First-principles data

Task: estimate the DFT (r2SCAN) result for Hf2TaIr in P4/mmm, #123.
Answer: unscreened Drude plasma energy 4.89 eV, minimum unscreened ħω_p over polarizations 3.19 eV, first (lowest) plasmon energy 19.50 eV, plasmonic quality factor −ε_1/ε_2 at 633 nm 0.31, solar absorptance α_s (opaque) 38 % and daylight transmittance of a 10 nm film 30 %

Q: What does DFT (r2SCAN) give for CeAm2O6 in P-3m1, #164?
A: The mean Ce Bader volume is 14.9 Å³, the mean Am Bader volume is 15.1 Å³ and the mean O Bader volume is 12.2 Å³.

Task: estimate the DFT (r2SCAN) result for NiZn8 in I4/mmm, #139.
Answer: spectral width of the hyperbolic regime 0.00 eV and avg. Im ε_inter for λ from 800 to 2500 nm 44

Task: estimate the DFT (r2SCAN) result for InAlO2 in R-3m.
Answer: reflectance at 450 nm 39 %, reflectance at 550 nm 32 %, reflectance at 633 nm 30 % and reflectance at 650 nm 30 %

Q: What does DFT (r2SCAN) give for CrPd6Ga in P4/mmm, #123?
A: The elastic tensor component C11 is 209 GPa, the elastic tensor component C12 is 152 GPa, the elastic tensor component C13 is 154 GPa, the elastic tensor component C33 is 208 GPa, the elastic tensor component C44 is 81.4 GPa and the elastic tensor component C66 is 79.4 GPa.

Q: What does r2SCAN+rVV10 give for Y6As3TeSe2 in C2/m?
A: The occupied Te 5s band center relative to the Fermi level is -12.79 eV, the tellurium 5p occupation number per atom is 4.5, the occupied Te 5p band center relative to the Fermi level is -4.37 eV, the selenium 4p occupation number per atom is 4.7 and the occupied Se 4p band center relative to the Fermi level is -4.79 eV.

Task: estimate the r2SCAN+U result for MnCrWO6 in P-1.
Answer: hole effective mass m_h* at 10° to the [1−10] axis 5.8 m_e, m_h* (3° from c*) 9.2 m_e and hole effective mass m_h* at 10° to the [110] axis 11 m_e

Q: What does DFT (r2SCAN) give for Ba2Zn4In3Ge in P-4m2, #115?
A: The mean Ba Bader volume is 27.6 Å³, the mean Zn Bader volume is 20.8 Å³, the mean In Bader volume is 27.4 Å³ and the mean Ge Bader volume is 26.6 Å³.